formula & case & theory & remark & energy relative to AbC AbbA stacking [meV per unit cell] & vdW gap d$_{vdW}$ (atomic plane to atomic plane) [Å] \\
\hline
bilayer of GaSe-type Ga2SSe (S-Ga-Ga-Se from the bottom) on ZrS2 in AbC BccB stacking & sites lettered from the bottom, anions in capitals, strained to a common lattice & optB86b-vdW & not checked against measurements; sensitive to the choice of valence shells & 17.83 & 3.104 \\